Calculated properties

ordered Ta0.5Nb0.5Ru2Co [P4/mmm, tetragonal], neutral missing tantalum atom, 32-atom cell, chemical potentials of the pure elements; r²SCAN (remark: doubtful); energy of formation 4.7 eV
ordered PtSSe0.6Te0.4 [P3m1, trigonal], neutral antisite selenium on the tellurium sublattice (site 2 of 2), 45-atom cell, chemical potentials of the pure elements; HSE06+D3(BJ) (remark: doubtful: it includes the strain energy of another functional's geometry); energy of formation -0.1 eV
MgLaRh4 [F-43m, cubic], neutral missing rhodium atom, 24-atom cell, chemical potentials of the pure elements; HSE (remark: doubtful: it includes the strain energy of another functional's geometry); energy of formation 1.5 eV
Mg2Cr3GaS8 [R-3m, rhombohedral], neutral antisite chromium on the magnesium sublattice, 28-atom cell, chemical potentials of the pure elements; SevenNet-0 (machine-learned potential) (remark: not the ground state); energy of formation 1.9 eV